First-principles data

Task: estimate the rev-vdW-DF2 result for near-surface F migration away from the bulk at stepped Mo(321) (6 F adatoms per cell (10.8 nm⁻²), the most weakly bound one resurfacing from its preferred site at most 2.15 Å deep to its preferred surface site while the rest remain adsorbed) (remark: not checked against measurements; a lower route may have been missed).
Answer: overall barrier (without zero-point energy) 0.26 eV, zero-point correction to the barrier -0.01 eV and rate prefactor (300 °C) 5.2e+12 s⁻¹

Q: What does r2SCAN+rVV10 on rescaled rev-vdW-DF2 geometries give for inward diffusion of O at the Si-terminated hexagonal MoSi2(10-11) surface (1.4 O atoms/nm², from its most stable site on the surface to that up to 2.15 Å deep) (remark: not checked against measurements; the saddle leads to a state with a displaced host atom)?
A: The overall barrier (without zero-point energy) is 2.62 eV.

Task: estimate the rev-vdW-DF2 result for outward migration of oxygen at Ru(10-11) (10 O adatoms per cell (15.1 nm⁻²), the most weakly bound one resurfacing from its preferred site at most 2.15 Å deep to its preferred surface site while the rest remain adsorbed) (remark: not checked against measurements; a lower route may have been missed; the highest saddle may be that of a move along the surface).
Answer: overall barrier (without zero-point energy) 1.29 eV, zero-point correction to the barrier -0.05 eV and rate prefactor (300 °C) 1e+13 s⁻¹

Task: estimate the ωB97M-V//r2SCAN+rVV10 result for the reaction Ge-H* + Ti(OiPr)4 → Ge-OiPr* + TiH(OiPr)3 (ligand's swap with surface hydrogen) on Ge(100)-(2×1)-H with singly H-terminated dimer atoms (periodic surface cell, 1.28 nm²) (remark: not checked against measurements).
Answer: overall barrier (largest rise from any state to a later one, desorption included) 2.16 eV

Task: estimate the r2SCAN+rVV10 on rescaled rev-vdW-DF2 geometries result for nitrogen outdiffusion at silicon-terminated tetragonal WSi2(112) (8 N adatoms per cell (9.7 nm⁻²), the most weakly bound one resurfacing from its preferred site at most 2.15 Å deep to its preferred surface site while the rest remain adsorbed) (remark: not checked against measurements; the layer reconstructs the surface, and other reconstructions may be lower; the highest saddle may be that of a move along the surface).
Answer: overall barrier (without zero-point energy) 1.11 eV

Task: estimate the HSE06-D3(BJ)//r2SCAN+rVV10 result for the reaction O-H* + Ta(NMe2)5 → O-Ta(NMe2)4* + HNMe2 (first ligand exchange) on hydroxylated anatase TiO2(001) (4.7 terminal OH nm⁻²) (periodic surface cell, 1.28 nm²) (remark: r2SCAN+rVV10 missed its lab check on barriers; no saddle was found; the barrier from the intact adsorbed state is unknown).
Answer: overall barrier (largest rise from any state to a later one, desorption included) 0.72 eV

Task: estimate the RPBE on rescaled rev-vdW-DF2 geometries result for O in-diffusion at Si/Ti-terminated TiSi(210) (axes b < c < a, 1.0 O atoms/nm², from its most stable site on the surface to that up to 2.15 Å deep) (remark: not checked against measurements).
Answer: overall barrier (without zero-point energy) 2.07 eV

Q: What does r2SCAN+rVV10 on rescaled rev-vdW-DF2 geometries give for inward diffusion of B at the Cu(100) surface (1.7 B atoms/nm², from its most stable site on the surface to that up to 2.15 Å deep) (remark: not checked against measurements)?
A: The overall barrier (without zero-point energy) is 0.65 eV.

Q: What does RPBE on rescaled rev-vdW-DF2 geometries give for outward hopping of C at the Si termination of ZrSi2(021) (with c < a < b, 1.6 carbon atoms per square nanometre, from its most favourable site no deeper than 2.58 Å to its most favourable site on the surface) (remark: not checked against measurements; a host atom moved far off its site)?
A: The overall barrier (without zero-point energy) is 0.96 eV.

Task: estimate the ωB97M-V//r2SCAN+rVV10 result for the reaction O-Ga(NMe2)2* + H2O → O-Ga(NMe2)(OH)* + HNMe2 (co-reactant's ligand exchange; following O-H* + Ga(NMe2)3 → O-Ga(NMe2)2* + HNMe2; the grafted Ga is bonded to one O and one OH of the surface) on hydroxylated β-Ga2O3(010) with 5.8 terminal and 5.8 bridging OH/nm² (periodic surface cell, 1.37 nm²) (remark: r2SCAN+rVV10 missed its lab check on barriers; a higher saddle may lie on the way; other bonds change too; the path ends above the lowest product, and the step's own rise may be far lower; the saddle covers only a later part of the step).
Answer: overall barrier (largest rise from any state to a later one, desorption included) 0.83 eV

Task: estimate the rev-vdW-DF2//r2SCAN+rVV10 result for the etch step *Ni + *I → NiI(g) (the Ni is an adatom, and takes I from the terrace) on Ni(111) bearing 1.2 terrace I per nm² (0.83 nm^2 surface supercell) (remark: not checked against measurements; its electronic state is in doubt; the open-shell product is less sure).
Answer: overall barrier (largest rise from any state to a later one, desorption included) 3.65 eV

Task: estimate the rev-vdW-DF2//r2SCAN+rVV10 result for the reaction H(g) + SiH3* → SiH2* + H2(g) (abstraction by a radical) at a surface Si atom on otherwise H-covered 4H-SiC(0001) (a neighbouring Si bears H, 0.98 nm² cell) (remark: r2SCAN+rVV10 missed its lab check on barriers; no saddle was found).
Answer: overall barrier (largest rise from any state to a later one, desorption included) 0.05 eV

Q: What does HSE06-D3(BJ)//r2SCAN+rVV10 with a ωB97M-V cluster correction give for the etch step (*O)2SiF2 + HF(g) + NH3(g) → (*O)SiF3 + *OH + NH3(g) (HF breaking the Si-O back bond, with NH3 as the proton's relay; once the site has reacted with 1 HF) on α-quartz SiO2(10-10) with 7.6 vicinal silanols per nm² (1.31 nm² cell) (remark: r2SCAN+rVV10 missed its lab check on barriers; a better way to the gas may need less; a lower path may exist; a proton is already shared or passed in the adsorbed state)?
A: The overall barrier (largest rise from any state to a later one, desorption included) is 1.52 eV.

Q: What does HSE06-D3(BJ)//r2SCAN+rVV10 give for the reaction O-H* + Sn(iPr)(NMe2)3 → O-Sn(iPr)(NMe2)2* + HNMe2 (first ligand exchange) on hydroxylated bixbyite In2O3(111) with 3.4×10¹⁴ cm⁻² bridging OH groups (periodic surface cell, 1.78 nm²) (remark: r2SCAN+rVV10 missed its lab check on barriers; the path ends above the lowest product, and the step's own rise may be far lower)?
A: The overall barrier (largest rise from any state to a later one, desorption included) is 0.79 eV.

Task: estimate the HSE06-D3(BJ)//r2SCAN+rVV10 result for the reaction O-H* + Zr(NMe2)4 → O-Zr(NMe2)3* + HNMe2 (first ligand exchange) on a-InGaZnO4 surface with an areal OH density of 6.9 × 10¹⁴ cm⁻² (slab area 1.16 nm² per cell) (remark: r2SCAN+rVV10 missed its lab check on barriers; no saddle was found; one patch of a glass that a learned potential made; the barrier from the intact adsorbed state is unknown; the path ends above the lowest product, and the step's own rise may be far lower).
Answer: overall barrier (largest rise from any state to a later one, desorption included) 1.04 eV

Q: What does RPBE//r2SCAN+rVV10 give for the reaction O-H* + Mn(iPr-amd)2 → O-Mn(iPr-amd)* + HiPr-amd (first ligand exchange; iPr-amd = N,N'-diisopropylacetamidinato) on hydroxyl-terminated α-Al2O3(0001), 15.3 bridging OH per nm² (periodic surface cell, 1.37 nm²) (remark: r2SCAN+rVV10 missed its lab check on barriers)?
A: The overall barrier (largest rise from any state to a later one, desorption included) is 2.49 eV.